According to DFT-PBEsol, ordered Cs2AgP0.5As0.5 (Amm2) (+0.8% (100) biaxial strain) has an atomic volume of 35 Å³/atom. At the hybrid DFT (HSE06) level, wurtzite CdS (shear strain of +1.5% between the [0001] and [11-20] directions) shows a mean nearest-neighbor separation of 2.548 Å, a minimum distance from Cd to its nearest neighbors of 2.548 Å and a d_max from Cd to its first coordination shell of 2.556 Å. According to r2SCAN+D3(BJ), C18H12N2O2 (C2) has a formation energy from the elements of 0.0 eV atom⁻¹. According to hybrid DFT (HSE06), 2H-CuCrO2 (moments alternating up-down-up-down) (remark: doubtful: the k-mesh, or the interpolation on it, may be too coarse) has a ΔE relative to the FM-initialised state of 0.139 meV per Cr atom.